Calculated properties

DFT (PBEsol) gives a sheet of 1T-TiSe2 (P-3m1) (4 layers) a near-Fermi-level density of states (DOS, window half-width ≈ 0.2 eV) of 0.315 states/eV per atom.
DFT (PBE) gives a (11-20)-oriented PtZnSn2 surface (P-3m1, trigonal) (4.4 Å thin film) (remark: doubtful) a near-Fermi-level density of states (DOS, window half-width ≈ 0.2 eV) of 0.528 states/eV per atom.
PW91 gives a (001)-oriented rocksalt scandium antimonide surface (Fm-3m, cubic) (11.8 Å thin film) a near-Fermi-level density of states (DOS, window half-width ≈ 0.2 eV) of 0.175 states/eV per atom.
DFT (PBE) predicts that a (110) surface slab of TaTiRu2 (ca. 9 Å thick, outermost ruthenium exchanged for nickel) has a near-Fermi-level density of states (DOS, window half-width ≈ 0.2 eV) of 1.074 states/eV per atom.
WC gives hcp platinum (P63/mmc, hexagonal) a near-Fermi-level density of states (DOS, window half-width ≈ 0.2 eV) of 1.952 states/eV per atom and a Fermi velocity averaged over the Fermi surface of 3.648 10⁵ m/s.
DFT (r2SCAN) gives the (100) surface of Ni2InSb (Pmn21) (3.8 Å film) a near-Fermi-level density of states (DOS, window half-width ≈ 0.2 eV) of 0.691 states/eV per atom.
DFT (LDA) predicts that the (0001) surface of C40 TaSi2 (P6222) (13.2 Å film) has a near-Fermi-level density of states (DOS, window half-width ≈ 0.2 eV) of 0.654 states/eV per atom.
DFT (LDA) predicts that α-nickel(II) sulfide has a near-Fermi-level density of states (DOS, window half-width ≈ 0.2 eV) of 0.603 states/eV per atom and a Fermi velocity averaged over the Fermi surface of 3.582 10⁵ m/s.